{"compound": "free-standing Hf0.5Zr0.5O2 slab (parent phase: tetragonal P42/nmc, orientation: (101), cation layers: 5)", "system": "1 HF adsorbed on each side of the slab per 45 Å² cell, Hf and Zr on alternating planes, indexed to a 3.6 × 3.6 × 5.2 Å bulk cell", "method": "r2SCAN+rVV10", "remark": "not checked against measurements; sensitive to the arrangement of H", "effective coordination number in cation layer 1, counted from the surface with the higher vacuum level": 5.9, "effective coordination number in cation layer 2, counted from the surface with the higher vacuum level": 6.8, "effective coordination number in cation layer 3, counted from the surface with the higher vacuum level": 6.8, "effective coordination number in cation layer 4, counted from the surface with the higher vacuum level": 6.8, "effective coordination number in cation layer 5, counted from the surface with the higher vacuum level": 5.9}
{"compound": "unsupported (011) nanosheet comprising 8 cationic layers of orthorhombic Pca21-HfO2", "system": "polar along c, each face carrying 1 × 2 F in place of 1 O per 37 Å²", "method": "r2SCAN+rVV10", "remark": "not checked against measurements; it may have no barrier to the lower form; only metastable", "eff. coordination no., cation layer 1 from the positive-polarization side": 5.7, "eff. coordination no., cation layer 2 from the positive-polarization side": 6.9, "eff. coordination no., cation layer 3 from the positive-polarization side": 6.3, "eff. coordination no., cation layer 4 from the positive-polarization side": 6.5, "eff. coordination no., cation layer 5 from the positive-polarization side": 6.3, "eff. coordination no., cation layer 6 from the positive-polarization side": 6.4}